optB88-vdW//r2SCAN+rVV10 predicts that the reaction tBuCOOH → C5H9O2* + H* (by C-H scission; tBuCOOH = pivalic acid) on bare Mo(110) (1.12 nm² cell) (remark: not checked against measurements) has a ΔE_rxn (separated reactants → adsorbed products, surface annealed) of -1.75 eV.
ωB97M-V//r2SCAN+rVV10 gives the reaction O-H* + InCp → O-In* + CpH (InCp = (cyclopentadienyl)indium) on a-SiO₂ with a surface OH coverage of 4.1 per nm² (1.45 nm² cell) (remark: not checked against measurements; one patch of a glass that a learned potential made; the slab has a lower form) a reaction energy with the products still adsorbed, referenced to the separated reactants of -0.69 eV, an energy of the separated products relative to the separated reactants of -0.08 eV and a desorption energy of the gaseous by-product of 0.61 eV.